H-covered Ge(001)-2×1, reaction GaCH3(g) + H* → GaH(CH3)* (insertion in a surface bond) at a surface Sn atom next to Ge, 2.56 nm² cell by RPBE//r2SCAN+rVV10 (remark: not checked against measurements) -> activation barrier (from the adsorbed state) 0.27 eV, transition-state energy (relative to the separated reactants) 0.28 eV, reverse barrier 1.29 eV
hydroxylated α-Al$_2$O$_3$ (0001) with a bridging OH density of 15.3 nm⁻², reaction O-TiCl3* + H2O → O-TiCl2(OH)* + HCl (co-reactant's ligand exchange; following O-H* + TiCl4 → O-TiCl3* + HCl; the grafted Ti is bonded to one O and two OH of the surface), computational cell spanning 1.37 nm^2 by HSE06-D3(BJ)//r2SCAN+rVV10 (remark: r2SCAN+rVV10 missed its lab check on barriers) -> activation barrier (from the adsorbed state) 0.90 eV, transition-state energy (relative to the separated reactants) 0.15 eV, reverse barrier (from the adsorbed products) 0.47 eV, overall barrier (largest rise from any state to a later one, desorption included) 1.04 eV
amorphous SiO$_2$ with a surface OH density of 4.1 nm⁻², reaction (O)2Sn(NMe2)2* + H2O → (O)2Sn(NMe2)(OH)* + HNMe2 (co-reactant's ligand exchange; following O-H* + Sn(NMe2)4 → O-Sn(NMe2)3* + HNMe2 and then O-H* + O-Sn(NMe2)3* → (O)2Sn(NMe2)2* + HNMe2; the grafted Sn is bonded to two O of the surface), computational cell spanning 1.45 nm^2 by HSE06-D3(BJ)//r2SCAN+rVV10 with a ωB97M-V cluster correction (remark: r2SCAN+rVV10 missed its lab check on barriers; one patch of a glass that a learned potential made) -> activation barrier (from the adsorbed state) 0.57 eV, transition-state energy (relative to the separated reactants) -0.16 eV, reverse barrier (from the adsorbed products) 1.37 eV, overall barrier (largest rise from any state to a later one, desorption included) 1.49 eV
2×1 reconstruction of the clean Ge(001) surface, reaction SnH4(g) → SnH3* + H* (dissociative adsorption) at the two atoms of one dimer (bare Ge and bare Ge), 2.56 nm² simulation cell by RPBE//r2SCAN+rVV10 (remark: r2SCAN+rVV10 missed its lab check on barriers; a barrierless path may exist) -> activation barrier (from the adsorbed state) 0.25 eV, transition-state energy (relative to the separated reactants) 0.22 eV, reverse barrier 1.37 eV
monoclinic HfO$_2$($\bar{1}$11) ALD starting surface with 2.3 terminal hydroxyls and 2.3 bridging hydroxyls (OH) per nm², reaction O-H* + Ru(EtCp)(dmpd) → O-Ru(EtCp)* + Hdmpd (first ligand exchange; dmpd = 2,4-dimethylpentadienyl), 1.31 nm² simulation cell by ωB97M-V//r2SCAN+rVV10 (remark: r2SCAN+rVV10 missed its lab check on barriers; the saddle may be that of another motion) -> activation barrier (largest rise from a minimum to a saddle) 1.48 eV, transition-state energy (relative to the separated reactants) 0.30 eV, reverse barrier (largest rise from a minimum to a saddle) 0.70 eV
2×1-reconstructed clean Si(001) surface at +1.5% biaxial in-plane strain, reaction SiH2Cl2(g) → SiHCl2* + H* (dissociative adsorption) at the two atoms of one dimer (bare Si and bare Si), 2.44 nm² simulation cell by RPBE//r2SCAN+rVV10 (remark: r2SCAN+rVV10 missed its lab check on barriers) -> activation barrier (from the adsorbed state) 0.06 eV
4H-SiC(000$\bar{1}$) with a monolayer of H (one on each outermost C atom), etch step (*Si)3CH + NF2(g) → (*Si)3C• + NHF2(g) (NF2• taking H), lateral cell size: 0.98 nm² by HSE06-D3(BJ)//r2SCAN+rVV10 with a ωB97M-V cluster correction (remark: r2SCAN+rVV10 missed its lab check on barriers; its electronic state is in doubt; on the hexagonally stacked one of this polytype's two terraces; semilocal DFT tends to lower or remove radicals' barriers) -> activation barrier (from the adsorbed state) 1.01 eV, overall barrier (largest rise from any state to a later one, desorption included) 1.24 eV
otherwise clean GaAs(111)A 2×2 surface, reaction PH3(g) + Cl* → PH2* + HCl(g) (exchange with a surface group; the molecule's H atom bonds to the surface group's Cl atom, and the rest of the molecule stays on the surface) at a surface Ga atom, with an H-terminated As neighbour, 1.66 nm² supercell by r2SCAN+rVV10 (remark: not checked against measurements; the saddle may be that of another motion) -> activation barrier (from the adsorbed state) 1.65 eV, transition-state energy (relative to the separated reactants) 0.93 eV, reverse barrier (from the adsorbed products) 0.16 eV, overall barrier (largest rise from any state to a later one, desorption included) 1.93 eV
TeO$_2$ in the amorphous state, reaction Te-O + H2O → Te-OH + H-O of one molecule with one Te-O bond, site selected as typical, Te–O distance 2.13 Å, first shell of 4 O for the attacked Te and 2 Te for the leaving O, Te–O–Te = 132° by rev-vdW-DF2 on r2SCAN+rVV10 geometries (remark: barely checked against measurements; a learned potential made the glass; other bonds change too; probably about 0.2 eV too low, to judge by coupled cluster on molecules) -> activation barrier (from the molecule's lowest state beside the bond) 1.33 eV
Zr$_2$Al$_2$O$_7$ in the amorphous state, reaction Zr-O + H2 → Zr-H + H-O of one molecule with one Zr-O bond, at one representative 2.21 Å Zr–O bond, attacked Zr coordinated by 7 O, leaving O by 2 Al and 1 Zr at 97° and 139° to that bond by r2SCAN+rVV10 (remark: barely checked against measurements; a learned potential made the glass; probably about 0.2 eV too low, to judge by coupled cluster on molecules; the search is unsure in glasses with a metal; includes the molecule's move from another atom, where it may react more easily; the attacked bond doesn't fully break; a higher saddle may lie on the way) -> activation barrier (from the molecule's lowest state beside the bond) 1.34 eV
chlorinated (110) surface of rutile TiO$_2$ bearing 2.6 Cl/nm² at terminal sites and 2.6 Cl/nm² at bridging sites, etch step *TiCl2 + *O + HF(g) + HF(g) → *TiCl2-F + *O-H + HF(g), where F is shared with Ti (HF splitting its H-F bond over TiCl2 and O, with a second HF as the proton's relay), initial bond lengths of one Ti at the site: Ti–O 1.83, 1.84, 1.96, 2.01 Å and Ti–Cl 2.47, 2.50 Å, 1.15 nm² cell by r2SCAN+rVV10 (remark: not checked against measurements; a barrierless path may exist; a higher saddle may lie on the way; includes the strain of a crowded layer; sensitive to the slab's thickness; the barrier may be largely the molecule's release from another site; the saddle covers only a later part of the step) -> activation barrier (from the adsorbed state) 1.69 eV, transition-state energy (relative to the separated reactants) -0.28 eV
Si$_{0.5}$Ge$_{0.5}$(100)-2×1 with one H saturating the dangling bond of each dimer atom, etch step (*Ge)SiH3 + *Ge-H → *Ge + *Ge + SiH4(g) (SiH4 leaving, with a neighbour's H; once the site has reacted with 2 H2), at the silicon atom originally bound to hydrogen at 1.48, 1.48 and 1.49 Å and to germanium at 2.39 Å, with the 2.39 Å bond being cleaved, 1.22 nm² slab model by RPBE//r2SCAN+rVV10 (remark: r2SCAN+rVV10 missed its lab check on barriers; one random arrangement of the alloy) -> activation barrier 1.17 eV
otherwise adsorbate-free InN(10$\bar{1}$0) surface, reaction NH3(g) + H* → NH2* + H2(g) (exchange with a surface group; the molecule's H atom bonds to the surface group's H atom, and the rest of the molecule stays on the surface) at a surface In atom, 1.61 nm² simulation cell by r2SCAN+rVV10 (remark: not checked against measurements; a lower path may exist) -> activation barrier (from the adsorbed state) 1.71 eV, transition-state energy (relative to the separated reactants) 0.17 eV, reverse barrier (from the adsorbed products) 0.64 eV
monolayer MoSe2, etch step ClF3(g) → ClF2 (near the surface, with no covalent bond to it) + F (on 1 Se), where the ClF2 is held as an anion (ClF3 breaking its Cl-F bond), lateral cell size: 1.51 nm² by RPBE//r2SCAN+rVV10 (remark: not checked against measurements) -> activation barrier (from the adsorbed state) 0.04 eV, transition-state energy (relative to the separated reactants) 0.03 eV, reverse barrier 0.41 eV
H-covered 4H-SiC(000-1), reaction Cl(g) + H* → HCl(g) (abstraction by a radical) at a surface C atom, 0.98 nm² cell by RPBE//r2SCAN+rVV10 (remark: r2SCAN+rVV10 missed its lab check on barriers; a state is metallic, and so sensitive to the k-mesh; no saddle was found; the surface has already gained unpaired spins) -> activation barrier (from the adsorbed state) 0.71 eV
bare GaN(10-10), reaction AlMe3 → AlMe2* + Me* (dissociative adsorption), computational cell spanning 0.99 nm^2 by r2SCAN+rVV10 (remark: this method missed its lab check on barriers; a lower path may exist; no saddle was found; the barrier from the intact adsorbed state is unknown) -> activation barrier (from the start of the path) 0.00 eV